DFT results

orthorhombic LiCoCl3 (Cmc2_1), NM calculation; rev-vdW-DF2; energy relative to the ferromagnetic start: 999.5 meV per Co atom
KCoBr3 (P63/mmc), no spin; r2SCAN+rVV10 (remark: doubtful: it includes the strain energy of another functional's geometry); energy relative to the ferromagnetic start: 1125 meV per Co atom
orthorhombic CaYCo (Cmcm), NM calculation; MS0 (remark: doubtful: it includes the strain energy of another functional's geometry); energy relative to the ferromagnetic start: 224.5 meV per Co atom
tetragonal CoPt4 (I4/mmm), ferromagnetic (110) planes stacked antiferromagnetically; r2SCAN (remark: doubtful: it includes the strain energy of another functional's geometry); energy relative to the ferromagnetic start: 190.4 meV per Co atom